| formula | system | functional | remark | energy change per molecule on reaction of the gas with the uncoated surface (negative if energy is released) [eV] |
|---|---|---|---|---|
| bare Cu(110) | ordered monolayer of the carboxylic acid C11H5F17O2 (R-COOH → RCOO* + ½ H2, R = 1H,1H,2H,2H-perfluorodecyl), 3.19 molecules per nm², 2 per cell | BEEF-vdW on rev-vdW-DF2 geometries | not checked against measurements; a thicker slab binds a little more weakly | -1.60 |